| Crystal | Symmetry | System | Functional | Remark | Result | lab value |
|---|---|---|---|---|---|---|
| TiSi (titanium monosilicide) | Cmmm | (100)-oriented surface, film 5.5 angstroms in thickness | GGA-PBE | - | WF 3.9 eV | - |
| Sr₂HfTiO₆ | Fm3̄m | - | GGA-PBE | doubtful: it includes the strain energy of another functional's geometry | E_f -3.3 eV/atom | - |
| Ba₂LaNbO₆ | C2/m | (010)-oriented surface, film 9.2 angstroms in thickness | PET-MAD-S 1.6+D3(BJ) (machine-learned potential) | - | γ_surf 1.4 J/m² | - |
| HfTaC₂ | P4/mmm | - | PET-OMat-S (machine-learned potential) | - | E_f -0.9 eV/atom | - |
| TiTaAl₆ | P4/mmm | Sn replacing Al (Sn_Al) (next to 8 Al and 4 Ta), on 1 of 24 sublattice sites | SevenNet-0 (machine-learned potential) | - | substitution energy 1.1 eV | - |
| Hf₃S₂Se₃Te | P3m1 | neutral missing Te atom (v_Te), pure-element reservoirs, 36-atom supercell | PET-OMat-S (machine-learned potential) | doubtful: it includes the strain energy of another functional's geometry | formation energy 2.1 eV | - |
| ordered Si₀.₅Ge₀.₁₂₅Sn₀.₃₇₅ | P2 | - | GGA-PBE | - | average DOS within approximately ±0.4 eV of the Fermi level 0.078 states/eV per atom; G_Hill 37.97 GPa; aggregate Young's modulus Y (VRH) 93.61 GPa; isotropic Poisson ratio (VRH) 0.233; empirical Vickers hardness estimate 5.733 GPa | - |
| RhF3 | R-3c | (11-20) surface, 7.3 Å film | GGA-PBEsol | - | average nearest-neighbor distance 1.936 Å; slab thickness d between the centres of the outermost atoms 6.968 Å; closest atom–atom distance 1.872 Å | - |
| CoNi₃Si₈ | P4/mmm | neutral missing Ni atom (v_Ni) (site 1 of 2), 48 atoms per supercell | LDA | - | mean radial displacement of the defect's first coordination shell (positive outward) -0.105 Å; greatest distance moved by any host atom 0.144 Å | - |
| Hg₉Zn₉P₂S₁₆ | Cm | near configuration | GGA-PBEsol | doubtful: the reference from which the result counts may be unsound | pairwise interaction energy ΔE_int (positive = repulsive) 0.251 eV | - |
| HfMo | Cmmm | (010) surface, 9.8 Å film | SevenNet-l3i5 (machine-learned potential) | - | γ_surf 1.1 J/m² | - |
| ZrSc₅GaTe₂ | Amm2 | - | r²SCAN | - | average DOS within approximately ±0.4 eV of the Fermi level 0.814 states/eV per atom; mixing energy relative to Sc₆GaTe₂ and Zr₆GaTe₂ in the P6̄2m structure -17.31 meV per atom | - |
| ordered Sn₀.₁Ge₀.₁Si₀.₈ | P1 | - | GGA-PBE | doubtful: it includes the strain energy of another functional's geometry | mixing energy relative to GeSi₄ and SnSi₄ in the C2 structure 3.581 meV per atom | - |
| Ga₃Al₃P₅As | P1 | Sn replacing Al (Sn_Al) (next to 2 As and 2 P), on 1 of 6 sublattice sites | GGA-PBE | - | length of lattice vector a 3.969 Å; b-axis lattice constant 6.833 Å; cell parameter along the c axis 10.44 Å; ⟨d⟩ from the doped site to its 4 NNs 2.578 Å; lattice volume change on a per-atom basis 2.483 % | - |
| Mn3CuAs2 | P4mm | P substituting for As (next to 4 Cu and 5 Mn), 25% P | GGA-PBE | - | average DOS within approximately ±0.4 eV of the Fermi level 0.598 states/eV per atom; spin polarization near the Fermi level -30.83 %; net spin magnetization integrated over the cell 13.06 Bohr magnetons; largest atomic spin magnetic moment 3.071 Bohr magnetons | - |
| Li₂AuNiO₄ | I4̄m2 | - | MACE-MPA-0 (machine-learned potential) | without LO-TO splitting | highest phonon wavenumber at q = 0 (without LO–TO splitting) 545 1/cm | - |
| Cu₂AlGaS₄ | I4̄ | neutral antisite Cu on the Al sublattice (Cu_Al), pure-element reservoirs, 32-atom supercell | r²SCAN+rVV10 | doubtful: it includes the strain energy of another functional's geometry | formation energy 2.6 eV | - |
| ordered AlSe₀.₅S₀.₅ | P6̄m2 | neutral missing S atom (v_S), +1.5% biaxial epitaxial strain on (0001) (ordered-phase indexing), 32-atom simulation cell | HSEsol | - | calculated maximum gap around the Fermi energy 1.087 eV; calculated occupied-unoccupied gap 1.087 eV | - |
| TaWMo₂ | Fm3̄m | neutral antisite Mo on the Ta sublattice (Mo_Ta), 32 atoms per supercell | GGA-PBEsol | - | average DOS within approximately ±0.4 eV of the Fermi level 0.487 states/eV per atom | - |
| clinopyroxene MgGeO3 | C2/c | - | GGA-PBEsol | - | closest atom–atom distance 1.714 Å | - |
| In (indium) | Im3̄m | (111)-oriented surface, film 8.6 angstroms in thickness | PET-MAD-S 1.6 (machine-learned potential) | - | γ_surf 0.4 J/m² | In (I4/mmm): mean surface energy = 0.63 J/m² (generally measured just below melting point) |
| B2 cobalt aluminide | - | (110)-oriented surface, film 12.1 angstroms in thickness | GGA-PBE | - | WF 4.9 eV | - |
| CsCl-type potassium iodide | - | Te replacing I (Te_I), on 1 of 16 sublattice sites | LAK | - | net spin magnetization integrated over the cell 1 Bohr magnetons; largest atomic spin magnetic moment 0.396 Bohr magnetons | - |
| ordered NiSe₀.₅S₀.₅ | P6̄m2 | (112̄0)-oriented surface, film 5.4 angstroms in thickness | LDA | - | WF 5.1 eV | - |
| BaSr₃Zr₂Sn₂O₁₂ | I4mm | - | r²SCAN | - | volume per atom 14 Å³/atom | - |
| rock-salt germanium telluride | Fm3̄m | - | GGA-PBE | doubtful: it includes the strain energy of another functional's geometry | E_f 0.0 eV/atom | GeTe (R3m): formation enthalpy = -7.8 kcal/mol, or -0.169 eV/atom (298 K) |
| phenacite-type germanium nitride | - | (0001)-oriented surface, film 7.7 angstroms in thickness | WC | - | ionization potential 5.8 eV | - |
| ZnCl₂ (zinc chloride) | Pna2₁ | (010)-oriented surface, film 11.7 angstroms in thickness | GGA-PBEsol | - | γ_surf 0.3 J/m² | - |
| GaAl₂AsSb₂ | Imm2 | (010)-oriented surface, film 6.4 angstroms in thickness | r²SCAN | - | γ_surf 0.7 J/m² | - |
| Zr₅AsSb₃ | P6₃/mcm | - | r²SCAN | - | average DOS within approximately ±0.4 eV of the Fermi level 0.497 states/eV per atom | - |
| ordered MoTe₁.₅S₀.₅ | Cm | two-dimensional (2D) nanosheet, 1 ML | r²SCAN | - | calculated E_g^dir 1.265 eV | - |
| r-boron nitride | - | two-dimensional (2D) nanosheet, 3-layer | rev-vdW-DF2 | - | average nearest-neighbor distance 1.449 Å; distance between the outermost atomic planes 6.548 Å; average interlayer spacing 3.273 Å | - |